DFT results

O2 on Sc(0001), with oxygen at 1/2 ML was studied in r2SCAN, where its O$_2$ dissociation barrier equals 0.00 eV, its O$_2$ adsorption energy (dissociative) equals -13.6 eV and its initial work function before O$_2$ adsorbs equals 3.25 eV. Within PET-MAD (a learned potential), O$_2$ on a clean Zn monolayer on Os(0001) under -4.5% strain is found to have an O$_2$ dissociation barrier of 0.00 eV and an O$_2$ adsorption energy (dissociative) of -5.75 eV. Within the mean of r2SCAN and BEEF-vdW, O$_2$ on Ru(0001) in the presence of 3/4 ML of O adatoms is found to have an O$_2$ dissociation barrier of 0.34 eV, an O$_2$ adsorption energy (dissociative) of -2.93 eV and an initial work function before O$_2$ adsorbs of 6.53 eV. Within PET-MAD (a learned potential), O$_2$ on the oxygen-precovered (0001) surface of technetium (3/4 monolayer, -4.5% strain) is found to have an O$_2$ dissociation barrier of 0.00 eV and an O$_2$ adsorption energy (dissociative) of -7.49 eV.